Simulation summary

TaVMoSi6 in P2, -1.2% biaxial strain in the (001) plane / r2SCAN meta-GGA / calculated band gap: 0.00 eV
Cd1 Mg2 Se8 Zn5 in R3m / DFT (PBE) / lattice constant a: 4.137 Å / lattice constant c: 81.49 Å / density: 4.619 g/cm³ / mean distance to the nearest neighbour: 2.511 Å / shortest distance from Cd to its first shell of neighbours: 2.625 Å / longest distance from Cd to its first shell of neighbours: 2.666 Å
ordered Hf0.5Zr0.5O2 in Pmmn / DFT-LDA (remark: doubtful: it includes the strain energy of another functional's geometry) / formation energy: -3.90 eV per atom
BaAgTeF in P4/nmm / PET-MAD-S 1.6+D3(BJ) (machine-learned potential) / volume: 24.5 Å³ per atom